First-principles data

- zinc-blende AlP (F-43m), S on P's site, in the growth that favours it most, with chemical potentials relative to the elements of -2.07 eV for S and -1.49 eV for P: r²SCAN with HSE06 band edges + a hydrogenic model with r²SCAN's band mass (remark: not checked against measurements) formation energy E_f of the defect with charge 0 for a Fermi level at the top of the valence band 0.90 eV
- β-silicon nitride (P6_3/m), Al in an interstitial position (Al_i), Δμi = 0 for all elements, relative to the elemental phases: HSE (remark: a lower state may be missing; an unsure finite-size correction; not checked against measurements) formation energy E_f of the defect with charge -5 for a Fermi level at the top of the valence band 29.44 eV
- zinc-blende GeSi (F-43m), Fe on Ge's site, in the growth that favours it most, with chemical potentials relative to the elements of -0.84 eV for Fe and 0 eV for Ge: r²SCAN with HSE06 band edges (remark: the defect may not keep this charge in a larger cell; not checked against measurements) formation energy E_f of the defect with charge -3 for a Fermi level at the top of the valence band 6.39 eV
- Al7GaN8 (Cm), Sb dopant on an Al site (SbAl), chemically ordered alloy, 4b position with a first shell of 4 N at a mean radius of 1.89 Å, growth most favourable to this defect, μ − μ_element = -0.2 eV for Sb and -2.23 eV for Al: r²SCAN with HSE06 band edges (remark: not checked against measurements) formation energy E_f of the defect with charge +1 for a Fermi level at the top of the valence band 2.05 eV, formation energy E_f of the defect with charge 0 for a Fermi level at the top of the valence band 5.36 eV, formation energy E_f of the defect with charge -1 for a Fermi level at the top of the valence band 10.13 eV, formation energy E_f of the defect with charge -2 for a Fermi level at the top of the valence band 15.03 eV, formation energy E_f of the defect with charge -3 for a Fermi level at the top of the valence band 20.61 eV
- BN (F-43m), interstitial H, in the growth that favours it most, with chemical potentials relative to the elements of -0.71 eV for H: r²SCAN with HSE06 band edges (remark: not checked against measurements) formation energy E_f of the defect with charge +1 for a Fermi level at the top of the valence band 1.99 eV, formation energy E_f of the defect with charge 0 for a Fermi level at the top of the valence band 5.91 eV, formation energy E_f of the defect with charge -1 for a Fermi level at the top of the valence band 10.05 eV, energy of defect formation with the Fermi level at the gap centre 4.88 eV
- Cu2O (Pn-3m), Hf on Cu's site, in the growth that favours it most, with chemical potentials relative to the elements of -8.27 eV for Hf and 0 eV for Cu: r²SCAN with HSE06 band edges (remark: an unsure finite-size correction; not checked against measurements) formation energy E_f of the defect with charge +3 for a Fermi level at the top of the valence band 3.99 eV
- anatase (titanium dioxide), W dopant on a Ti site (WTi), at the chemical-potential limit giving the lowest formation energy, Δμ(W) = 0 eV, Δμ(Ti) = -3.7 eV (elemental references): r²SCAN with HSE06 band edges (remark: not checked against measurements) formation energy E_f of the defect with charge +2 for a Fermi level at the top of the valence band -6.43 eV, energy of defect formation with the Fermi level at the gap centre -2.80 eV
- HZO (HfZrO4) (P-1), Mg dopant on a Zr site (MgZr), ordered alloy, under the most favorable growth conditions for the defect, Δμ_Mg = -4.85 eV and Δμ_Zr = -9.04 eV relative to the elemental phases: r²SCAN with HSE06 band edges + a polaron self-interaction correction (remark: not checked against measurements) formation energy E_f of the defect with charge -1 for a Fermi level at the top of the valence band 4.40 eV
- CuAu-ordered AlGaAs2, P dopant on an Al site (PAl), ordered alloy, under the most favorable growth conditions for the defect, Δμ_P = -0.24 eV and Δμ_Al = -1.25 eV relative to the elemental phases: r²SCAN with HSE06 band edges (remark: the defect may not keep this charge in a larger cell; not checked against measurements) formation energy E_f of the defect with charge -2 for a Fermi level at the top of the valence band 6.01 eV, formation energy E_f of the defect with charge -3 for a Fermi level at the top of the valence band 8.54 eV
- alpha-quartz silica (P3_221), Fe dopant on a Si site (FeSi), at the chemical-potential limit giving the lowest formation energy, Δμ(Fe) = -2.59 eV, Δμ(Si) = -6.86 eV (elemental references): r²SCAN with HSE06 band edges (remark: an unsure finite-size correction; not checked against measurements) formation energy E_f of the defect with charge -2 for a Fermi level at the top of the valence band 12.40 eV
- B-tantalum pentoxide (C2/c), Ru dopant on a Ta site (RuTa), at the chemical-potential limit giving the lowest formation energy, Δμ(Ru) = -1.39 eV, Δμ(Ta) = -8.07 eV (elemental references): r²SCAN with HSE06 band edges (remark: not checked against measurements) formation energy E_f of the defect with charge -3 for a Fermi level at the top of the valence band 10.59 eV, energy of defect formation with the Fermi level at the gap centre 1.07 eV
- cubic SrTiO3 (Pm-3m), interstitial Mo, with the pure elements as reservoirs: HSE (remark: a lower state may be missing; an unsure finite-size correction; a hybrid suits this metal reservoir poorly; not checked against measurements) formation energy E_f of the defect with charge +6 for a Fermi level at the top of the valence band -8.45 eV
- t-zirconia, Cl dopant on an O site (ClO), at the chemical-potential limit giving the lowest formation energy, Δμ(Cl) = -2.7 eV, Δμ(O) = -5.34 eV (elemental references): r²SCAN with HSE06 band edges (remark: not checked against measurements) formation energy E_f of the defect with charge +1 for a Fermi level at the top of the valence band -1.61 eV, formation energy E_f of the defect with charge -1 for a Fermi level at the top of the valence band 8.67 eV, energy of defect formation with the Fermi level at the gap centre 1.24 eV
- beta-silicon carbide, Sc dopant on a Si site (ScSi), at the chemical-potential limit giving the lowest formation energy, Δμ(Sc) = -1.22 eV, Δμ(Si) = -0.53 eV (elemental references): r²SCAN with HSE06 band edges + a polaron self-interaction correction (remark: not checked against measurements) formation energy E_f of the defect with charge 0 for a Fermi level at the top of the valence band 3.75 eV
- monoclinic gallium oxide, Mo in an interstitial position (Mo_i), dopant-favourable growth limit, μ_Mo − μ_Mo(elemental) = -0.08 eV: r²SCAN with HSE06 band edges (remark: a lower state may be missing; not checked against measurements) formation energy E_f of the defect with charge +2 for a Fermi level at the top of the valence band -1.21 eV
- hexagonal La2O3 (P-3m1), interstitial K, in the growth that favours it most, with chemical potentials relative to the elements of 0 eV for K: r²SCAN with HSE06 band edges (remark: a lower state may be missing; the defect may not keep this charge in a larger cell; not checked against measurements) formation energy E_f of the defect with charge -1 for a Fermi level at the top of the valence band 10.03 eV
- indium gallium zinc oxide (ZnInGaO4) (R3m), H dopant on an O site (HO), site 3a, first shell 1 × Ga and 3 × Zn at 1.98 Å on average, in the dopant's best-case growth limit, with H at -0.71 eV and O at -3.07 eV versus their elemental reference phases: r²SCAN with HSE06 band edges + a hydrogenic model with r²SCAN's band mass (remark: not checked against measurements) formation energy E_f of the defect with charge 0 for a Fermi level at the top of the valence band 1.44 eV
- rhombohedral Sb2Te3 (R-3m), Fe on Sb's site, in the growth that favours it most, with chemical potentials relative to the elements of -0.1 eV for Fe and -0.18 eV for Sb: r²SCAN+rVV10 with HSE06 band edges (remark: an unsure finite-size correction; the defect may not keep this charge in a larger cell; not checked against measurements) formation energy E_f of the defect with charge -2 for a Fermi level at the top of the valence band 1.18 eV
- C-type yttrium oxide, As in an interstitial position (As_i), Δμi = 0 for all elements, relative to the elemental phases: HSE (remark: a lower state may be missing; an unsure finite-size correction; not checked against measurements) formation energy E_f of the defect with charge +5 for a Fermi level at the top of the valence band -6.18 eV
- tetragonal barium titanate, Ni dopant on a Ba site (NiBa), at the chemical-potential limit giving the lowest formation energy, Δμ(Ni) = -1.31 eV, Δμ(Ba) = -5.78 eV (elemental references): r²SCAN with HSE06 band edges (remark: the perfect host is probably unstable at 0 K; not checked against measurements) formation energy E_f of the defect with charge +1 for a Fermi level at the top of the valence band 0.06 eV, formation energy E_f of the defect with charge 0 for a Fermi level at the top of the valence band 1.62 eV, formation energy E_f of the defect with charge -1 for a Fermi level at the top of the valence band 4.55 eV, energy of defect formation with the Fermi level at the gap centre 1.62 eV
- Al7BN8 (Cm), Y dopant on a B site (YB), ordered alloy, under the most favorable growth conditions for the defect, Δμ_Y = -1.6 eV and Δμ_B = -0.43 eV relative to the elemental phases: r²SCAN with HSE06 band edges + a polaron self-interaction correction (remark: the host itself is unstable; the chemical potentials are unsure; not converged with the cell's size; not checked against measurements) formation energy E_f of the defect with charge +1 for a Fermi level at the top of the valence band -1.17 eV
- zinc-blende ZnSe (F-43m), interstitial Na, in the growth that favours it most, with chemical potentials relative to the elements of -1.11 eV for Na: r²SCAN with HSE06 band edges (remark: a lower state may be missing; not checked against measurements) formation energy E_f of the defect with charge +1 for a Fermi level at the top of the valence band -0.31 eV, energy of defect formation with the Fermi level at the gap centre 0.90 eV
- corundum (alumina), N in an interstitial position (N_i), dopant-favourable growth limit, μ_N − μ_N(elemental) = -1.03 eV: r²SCAN with HSE06 band edges (remark: a lower state may be missing; the guest may have taken a host atom's site; not checked against measurements) formation energy E_f of the defect with charge -3 for a Fermi level at the top of the valence band 22.53 eV
- AlIn3As4 (P-43m), La dopant on an Al site (LaAl), ordered alloy, under the most favorable growth conditions for the defect, Δμ_La = -3.56 eV and Δμ_Al = -1.12 eV relative to the elemental phases: r²SCAN+rVV10 with HSE06 band edges (remark: not converged with the cell's size; not checked against measurements) formation energy E_f of the defect with charge +2 for a Fermi level at the top of the valence band 2.74 eV, formation energy E_f of the defect with charge +1 for a Fermi level at the top of the valence band 2.17 eV, formation energy E_f of the defect with charge 0 for a Fermi level at the top of the valence band 1.98 eV, energy of defect formation with the Fermi level at the gap centre 1.98 eV
- cubic BAs, copper at the boron position, best-case growth conditions for incorporation, μ_Cu = -0.09 eV and μ_B = -0.24 eV with the elemental standard states as zero: r²SCAN with HSE06 band edges + a polaron self-interaction correction (remark: not checked against measurements) formation energy E_f of the defect with charge -1 for a Fermi level at the top of the valence band 2.88 eV, energy of defect formation with the Fermi level at the gap centre 1.97 eV
- monoclinic HfO2 (P21/c), interstitial P, in the growth that favours it most, with chemical potentials relative to the elements of 0 eV for P: r²SCAN with HSE06 band edges (remark: a lower state may be missing; not checked against measurements) formation energy E_f of the defect with charge +3 for a Fermi level at the top of the valence band -5.70 eV, formation energy E_f of the defect with charge +2 for a Fermi level at the top of the valence band -1.22 eV, formation energy E_f of the defect with charge +1 for a Fermi level at the top of the valence band 1.34 eV, formation energy E_f of the defect with charge 0 for a Fermi level at the top of the valence band 6.24 eV, formation energy E_f of the defect with charge -1 for a Fermi level at the top of the valence band 9.47 eV, formation energy E_f of the defect with charge -2 for a Fermi level at the top of the valence band 14.29 eV
- In4AsP3 (P-43m), W in an interstitial position (W_i), chemically ordered alloy, growth conditions giving the lowest formation energy, Δμ(W) = -0.17 eV with respect to elemental W: r²SCAN+rVV10 with HSE06 band edges (remark: a lower state may be missing; not checked against measurements) formation energy E_f of the defect with charge +3 for a Fermi level at the top of the valence band 3.36 eV, formation energy E_f of the defect with charge +2 for a Fermi level at the top of the valence band 3.71 eV, formation energy E_f of the defect with charge +1 for a Fermi level at the top of the valence band 4.46 eV, formation energy E_f of the defect with charge 0 for a Fermi level at the top of the valence band 5.50 eV, formation energy E_f of the defect with charge -1 for a Fermi level at the top of the valence band 7.30 eV, energy of defect formation with the Fermi level at the gap centre 4.86 eV
- zinc oxide (ZnO), Ag in an interstitial position (Ag_i), dopant-favourable growth limit, μ_Ag − μ_Ag(elemental) = 0 eV: r²SCAN with HSE06 band edges + a hydrogenic model with r²SCAN's band mass (remark: a lower state may be missing; not checked against measurements) formation energy E_f of the defect with charge 0 for a Fermi level at the top of the valence band 4.21 eV
- rhombohedral molybdenum disulfide, Mg dopant on a Mo site (MgMo), at the chemical-potential limit giving the lowest formation energy, Δμ(Mg) = -3.38 eV, Δμ(Mo) = -2.94 eV (elemental references): r²SCAN+rVV10 with HSE06 band edges (remark: a lower state may be missing; not checked against measurements) formation energy E_f of the defect with charge -1 for a Fermi level at the top of the valence band 4.26 eV, formation energy E_f of the defect with charge -2 for a Fermi level at the top of the valence band 5.13 eV, energy of defect formation with the Fermi level at the gap centre 3.55 eV
- 2H-WS2 (P63/mmc), Ba on W's site, in the growth that favours it most, with chemical potentials relative to the elements of -4.69 eV for Ba and -2.36 eV for W: r²SCAN+rVV10 with HSE06 band edges (remark: not converged with the cell's size; not checked against measurements) formation energy E_f of the defect with charge +1 for a Fermi level at the top of the valence band 7.95 eV, formation energy E_f of the defect with charge 0 for a Fermi level at the top of the valence band 7.99 eV, formation energy E_f of the defect with charge -1 for a Fermi level at the top of the valence band 8.44 eV, formation energy E_f of the defect with charge -2 for a Fermi level at the top of the valence band 9.64 eV, energy of defect formation with the Fermi level at the gap centre 7.65 eV
- gallium phosphide (GaP), Na in an interstitial position (Na_i), dopant-favourable growth limit, μ_Na − μ_Na(elemental) = -0.46 eV: r²SCAN with HSE06 band edges (remark: a lower state may be missing; not checked against measurements) formation energy E_f of the defect with charge +1 for a Fermi level at the top of the valence band 0.62 eV, energy of defect formation with the Fermi level at the gap centre 1.75 eV
- rhombohedral YOF (R-3m), C on Y's site, in the growth that favours it most, with chemical potentials relative to the elements of 0 eV for C and -6.25 eV for Y: r²SCAN with HSE06 band edges (remark: not checked against measurements) formation energy E_f of the defect with charge +1 for a Fermi level at the top of the valence band -0.35 eV, formation energy E_f of the defect with charge 0 for a Fermi level at the top of the valence band 4.50 eV, formation energy E_f of the defect with charge -1 for a Fermi level at the top of the valence band 8.41 eV, formation energy E_f of the defect with charge -2 for a Fermi level at the top of the valence band 13.56 eV, energy of defect formation with the Fermi level at the gap centre 2.97 eV